DFT results

Within DFT-LDA, TiNi6Ga (P4/mmm) is found to have a density of states within about 0.2 eV of the Fermi level of 0.787 states/eV per atom.
Sr2MgGeN (P21/m) was studied in DFT (PBEsol) (remark: doubtful), where its density of states within about 0.2 eV of the Fermi level equals 0.525 states/eV per atom.
BaAg2Sn3 (P6/mmm) was studied in DFT (PBEsol), where its density of states within about 0.2 eV of the Fermi level equals 0.413 states/eV per atom, its shear modulus (Hill average) equals 15.19 GPa, its Young's modulus (Hill average) equals 41.75 GPa, its elastic constant C11 equals 69.44 GPa, its elastic constant C12 equals 41.11 GPa and its elastic constant C13 equals 44.25 GPa.
LaCoSiP (P4/nmm) was studied in r2SCAN meta-GGA, where its density of states within about 0.2 eV of the Fermi level equals 0.409 states/eV per atom, its spin polarisation near the Fermi level equals 21.21 %, its shear modulus (Hill average) equals 54.20 GPa, its Young's modulus (Hill average) equals 137.0 GPa, its elastic constant C11 equals 192.5 GPa and its elastic constant C12 equals 56.70 GPa.
Within LAK, Pt5CuP (P4/mmm) ((001)-plane biaxial strain: +1.5%) is found to have a density of states within about 0.2 eV of the Fermi level of 0.752 states/eV per atom.
Pt5Pd2Zn (I4/mmm) was studied in DFT (PBEsol), where its density of states within about 0.2 eV of the Fermi level equals 0.981 states/eV per atom.
Within vdW-DF3-opt2, ScNbCN (P-6m2) is found to have a density of states within about 0.2 eV of the Fermi level of 0.372 states/eV per atom.
LiTmSe2 (R-3m) was studied in DFT (PBEsol), where its density of states within about 0.2 eV of the Fermi level equals 2.308 states/eV per atom, its mean Fermi velocity equals 0.655 10⁵ m/s, its spin polarisation near the Fermi level equals -89.38 % and its largest spin moment on one atom equals 1.570 μB.